Simulation summary

monoclinic ScInCu₂O₄ (C2/m, no. 12)
functional: DFT-PBE
remark: doubtful
hole effective mass (harmonic mean over directions): 4.699 m₀

orthorhombic Ga₃InP₂As₂ (Pmm2, no. 25), (001) in-plane biaxial strain of -0.5%
functional: DFT-PBEsol
electron effective mass m*: 0.05 m₀